According to RPBE//rev-vdW-DF2, splitting of Al(CH$_{2}$CHCH$_{2}$)(CH$_{3}$)$_{2}$* into Al(CH$_{2}$CHCH$_{2}$)(CH$_{3}$)* + CH$_{3}$* on the mixed aluminum/iridium-terminated IrAl(110) surface (remark: this method puts whole depositions too far uphill) has a reaction energy at infinite separation of the adsorbed species of -0.27 eV.
At the optB88-vdW//r2SCAN+rVV10 level, the reaction O-H* + SiMe2(C2H4CF3)(NMe2) → O-SiMe2(C2H4CF3)* + HNMe2 (SiMe2(C2H4CF3)(NMe2) = (dimethylamino)dimethyl(3,3,3-trifluoropropyl)silane) on amorphous Al$_{2}$O$_{3}$ surface with an OH density of 7.2 nm⁻² (1.11 nm² cell) (remark: not checked against measurements; one patch of a glass that a learned potential made; the slab has a lower form) shows a reaction energy to the fully separated products, referenced to the separated reactants of -1.33 eV.
At the HSE06 (partly with r2SCAN force constants) + T-matrix and Boltzmann transport level, In at the Si position in zinc-blende GeSi (ordered model, charge -1, no free-carrier scattering) (remark: the same calculation in r2SCAN missed its lab check on dopants that give free carriers; the real, disordered material conducts heat much less well) shows a phononic thermal conductivity at 300 K with 1 × 10¹⁷ defects per cubic centimeter of 131 W m-1 K-1, a lattice thermal conductivity κ$_{L}$ (300 K, 1e18 defects/cm³) of 123 W m-1 K-1, a κ$_{ph}$ (T = 300 K, n$_{def}$ = 1 × 10¹⁹ cm⁻³) of 94.4 W m-1 K-1, a κ$_{ph}$ (T = 300 K, N$_{def}$ = 1 × 10²⁰ cm⁻³) of 50.0 W m-1 K-1 and a lattice thermal conductivity (LTC) with 1 × 10^21 defects/cm^3 at T = 300 K of 19.5 W m-1 K-1.
At the r2SCAN level, Si_Ga near the a-HfO$_{2}$/a-InGa$_{3}$Zn$_{2}$O$_{8}$ interface (3.0 Å into the amorphous InGa3Zn2O8 from interface 1) (remark: one site in one model; shallow levels aren't counted) shows a lowest-formation-energy charge state across the whole amorphous InGa$_{3}$Zn$_{2}$O$_{8}$ band gap of 1 e.